Simulation summary

r2SCAN predicts that Ba3N3Y [Cmc21] has a density of 5.56 g/cm³, an energy above competing phases of 87 meV/atom and a cohesive energy of 4.44 eV/atom.
r2SCAN+U gives Mn2Au2O5 [P21/m] a computed band gap of 0.16 eV.
r2SCAN+U gives AlFeO6Rh2 [Cm] a density of 5.85 g/cm³ and an energy above competing phases of 75 meV/atom.
HSE06 predicts that AlInS6Si2 [I4/mcm] has a computed band gap of 2.76 eV.
r2SCAN predicts that FeO3 (001) [Imma] has a surface energy of 0.29 J/m².
r2SCAN gives CrK3Mn2P3 [Cmme] a bulk modulus of 31 GPa.
r2SCAN predicts that N3NiTi2V2 [P3] has a formation energy of -1.32 eV per atom.
HSE06 predicts that BN [P63/mmc] has a computed band gap of 5.62 eV. As measured, it has a band gap of 6.0 eV (hexagonal, direct).
r2SCAN+U predicts that CoIr2NiO6 [P21/m] has a volume of 10.8 Å³ per atom.
r2SCAN+rVV10 predicts that ZrNbMn4 [R3m] has a net magnetic moment of 0.76 μB per atom.
r2SCAN+rVV10 predicts that HHfO [P4/nmm] has a formation energy of -2.04 eV per atom.
r2SCAN predicts that Fe5Mn2 (10-3) [P-1] has a surface energy of 2.21 J/m².
HSE06 predicts that CuO [P42/m] has a computed band gap of 2.65 eV.
r2SCAN+U gives Ni4CoGeO8 [F-43m] a shear modulus of 87 GPa and a Young's modulus of 228 GPa.
r2SCAN+rVV10 predicts that CaMoO5Sr [P212121] has a formation energy of -2.91 eV per atom.
r2SCAN+rVV10 gives Be2MgTe5Zn2 [Pc] a density of 5.06 g/cm³, an energy above competing phases of 25 meV/atom and a cohesive energy of 3.13 eV/atom.
r2SCAN predicts that Ba2FP [Pbca] has a volume of 29.4 Å³ per atom.
r2SCAN gives CuIrO3 [Cmmm] a density of 8.99 g/cm³, an energy above competing phases of 138 meV/atom, a cohesive energy of 4.65 eV/atom and a states at Fermi level of 0.48 per eV per atom.
r2SCAN predicts that BaGe2N5Nb [R3m] has a density of 6.13 g/cm³, an energy above competing phases of 138 meV/atom and a cohesive energy of 5.04 eV/atom.
r2SCAN predicts that As6B16Cr3V33 [I4] has a shear modulus of 187.3 GPa and a Young's modulus of 448 GPa.
r2SCAN+rVV10 predicts that NbS5Y2 [Pnma] has a density of 4.57 g/cm³, an energy above competing phases of 55 meV/atom, a cohesive energy of 5.78 eV/atom and a states at Fermi level of 0.18 per eV per atom.
DD-r2SCANH with spin-orbit coupling predicts that Bi2O3 [P42] has an excess of the least direct gap over the band gap by DD-r2SCANH of 0.46 eV.
r2SCAN gives LiBaLaIrO6 [F-43m] a mass that the first step gives off as O2 of 0.9 %.
r2SCAN+rVV10 predicts that Bi5In2Ni3 [P4/mmm] has a density of 10.79 g/cm³, an energy above competing phases of 162 meV/atom, a cohesive energy of 3.20 eV/atom and a states at Fermi level of 0.46 per eV per atom.